Simulation summary

Q: What does HISS give for a neutral Ge vacancy (V_Ge) in Co3Ga2Ge [Cmmm] (supercell size: 24 atoms)?
A: The density of states within about 0.4 eV of the Fermi level is 0.198 states/eV per atom, the spin polarisation near the Fermi level is 3.73 % and the largest spin moment on one atom is 1.520 μB.